First-principles data

At the MACE-MPA-0 (machine-learned potential) level, Zn2RbBO3Cl2 (R32) shows a volume of 22.3 Å³ per atom.
According to DFT (PBEsol), Zn2Sr3Ba (P4mm) (+1% uniaxial strain along [001]) has a volume of 36.7 Å³ per atom.